Formula  Space group  Case  Functional  Remark  Result  observed
ordered CaMg₁.₅Zn₀.₅  R-3m, rhombohedral  substitutional Au impurity at the Zn site (AuZn), 1 in 4  mBEEF  -  D(E) averaged from about 0.4 eV below to about 0.4 eV above EF 0.610 states/eV per atom  -
NaN₃  R-3m, rhombohedral  (10-10) face, 10.5 Å film  TM  -  IP 4.03 eV  -
PtAu₃  Pmm2, orthorhombic  neutral Au vacancy (VAu) (site 1 of 3), 32-atom cell, Pt-rich  OFR2  doubtful: it includes the strain energy of another functional's geometry  energy of formation 0.58 eV  -
NbMoSe3Te  Pmn21  sheet, 1 layer  r2SCAN+D3(BJ)  doubtful  E_vac − EF 5.58 eV  -
U3ReO12  Im-3m  -  PBEsol+U  doubtful  D(E) averaged from about 0.4 eV below to about 0.4 eV above EF 0.316 states/eV per atom; spin polarisation in the vicinity of the Fermi level 47.10 %  -
Hg₂Zn₃S₄Se  Cm, monoclinic  substitutional Sb impurity at the S site (SbS) (site 3 of 4), 1 in 20  DFT-PBEsol  -  ΔE_sub 2.33 eV  -
IrP₂  P2₁/c, monoclinic  -  DFT-PBEsol  -  cell volume per atom 15.1 Å3/atom  -
VMo  P4/nmm, tetragonal  -  DFT-HSE06  -  D(E) averaged from about 0.2 eV below to about 0.2 eV above EF 0.622 states/eV per atom; mean Fermi velocity ⟨vF⟩ 6.673 10⁵ m/s  -
Sc₂CoAl₄Ge₂  I4/mmm, tetragonal  (100) face, 4.0 Å film  DFT-PBEsol  -  D(E) averaged from about 0.2 eV below to about 0.2 eV above EF 0.704 states/eV per atom  -
Zr₅V₂C₂N₅  P1, triclinic  -  DFT (LDA)  -  D(E) averaged from about 0.4 eV below to about 0.4 eV above EF 0.391 states/eV per atom  -
In₈P₃AsSb₄  Pm, monoclinic  neutral In vacancy (VIn) (site 3 of 8), 32-atom cell, from the pure elements  MACE-MPA-0+D3(BJ) (machine-learned potential)  -  energy of formation 1.59 eV  -
La₆AsP₂Te₃  P-1, triclinic  neutral Te vacancy (VTe) (site 1 of 2), 36-atom cell  DFT-r2SCAN  -  D(E) averaged from about 0.4 eV below to about 0.4 eV above EF 0.481 states/eV per atom  -
MnBiO₄  Cmmm, orthorhombic  (010) face, 6.7 Å film  DFT-r2SCAN  -  D(E) averaged from about 0.2 eV below to about 0.2 eV above EF 0.265 states/eV per atom; spin polarisation in the vicinity of the Fermi level 26.25 %; maximum local spin moment 2.779 μB  -
Hf₆In₂N  P-3m1, trigonal  (10-10) face, 10.8 Å film  HISS  -  D(E) averaged from about 0.2 eV below to about 0.2 eV above EF 0.624 states/eV per atom  -
Au8Zn2Sn  C2/m  -  SevenNet-l3i5 (machine-learned potential)  -  lowest zone-centre optic mode frequency (negative when imaginary) 26.36 cm^-1  -
HfSn₂SiO₈  Immm, orthorhombic  (010) face, 9.8 Å film  HSE03  -  IP 7.39 eV  -
Ba₃OS₂  P-3m1, trigonal  neutral Ba vacancy (VBa) (next to 3 O and 3 S), 24-atom cell, from the pure elements  DFT-r2SCAN  -  energy of formation 7.14 eV  -
KNaPdS₂  Cmc2₁, orthorhombic  neutral K self-interstitial (Kᵢ), 50-atom cell, from the pure elements  r2SCAN+D3(BJ)  -  energy of formation 0.61 eV  -
InRhF₆  C2/m, monoclinic  freestanding sheet, 3 layers  HSE06+D3  -  calculated Eg (direct) 3.995 eV  -
TiAl12  Im-3  (001) surface, 11.4 Å film  MS1  -  D(E) averaged from about 0.2 eV below to about 0.2 eV above EF 0.447 states/eV per atom  -
Hf₃NbCN₂  I4mm, tetragonal  substitutional Ti impurity at the Hf site (TiHf) (4-fold site), 1 in 15  DFT-HSE06  doubtful: it includes the strain energy of another functional's geometry  ΔE_sub -0.07 eV  -
ordered Rb₀.₅K₀.₅Cl  Fm-3m, cubic  -  PBEsol+D3  -  CBM effective mass 0.40 m₀  -
Y₂NiGa  P4/mmm, tetragonal  -  SevenNet-l3i5 (machine-learned potential)  -  cell volume per atom 21.3 Å3/atom  -
Au₂CuSn₄  C2/m, monoclinic  (110) face, 11.6 Å film  GAM  doubtful: it includes the strain energy of another functional's geometry  surface formation energy 0.35 J m⁻²  -
PdAg₄Sn  -  thin (100)-oriented layer, about 9 Å thick (on the ordered crystal's own axes), with Au for the outermost Ag  DFT-HSE06  -  calculated band-gap energy 0.00 eV  -
CaNi₂RuO₆  R3, rhombohedral  neutral Ni vacancy (VNi) (site 2 of 2), 40-atom cell  PBEsol+DMFT  -  maximum PM-phase persistent d-shell moment 2.238 μB; maximum equal-time d-shell moment 2.605 μB  -
Z-phase NbCrN  -  substitutional W impurity at the Nb site (WNb), 1 in 8  DFT-r2SCAN  -  lattice parameter a 2.998 Å; unit-cell parameter c 7.354 Å; average of the 5 shortest interatomic distances from the doping site 2.162 Å; relative change in volume per atom -0.596 %  -
Mn5Si3-type Zr5Si3  P63/mcm  Mo substituting for Zr (8-fold site), 1 in 20  DFT-HSE06  -  D(E) averaged from about 0.4 eV below to about 0.4 eV above EF 0.398 states/eV per atom  -
HfN  P6₃/mmc, hexagonal  (10-10) face, 10.8 Å film  DFT-PBEsol  -  E_vac − EF 3.81 eV  HfN (Fm-3m): work function 3.7 eV
Ga₄Al₂As₅Sb  P1, triclinic  neutral Al-on-Ga antisite (AlGa) (site 2 of 4), 24-atom cell, from the pure elements  MS0  doubtful: it includes the strain energy of another functional's geometry  energy of formation -0.56 eV  -
La₄Fe₄Si₃Ge₅  Cm, monoclinic  -  SevenNet-0 (machine-learned potential)  -  enthalpy of formation -0.64 eV per atom  -
ordered ZrSb₀.₅P₀.₅  P6₃/mmc, hexagonal  (11-20) face, 9.5 Å film  vdW-DF-cx  -  D(E) averaged from about 0.2 eV below to about 0.2 eV above EF 0.452 states/eV per atom  -